DFT results

formula, symmetry, experiment, theory, calculated energy band gap [eV]
BaAg2Te2, Pnma, -, DD-RSH-CAM with spin-orbit coupling, 1.6
LiCl, F-43m, LiCl (phase not stated): band gap 9.4 eV (minimum gap), DFT-HSE06, 7.5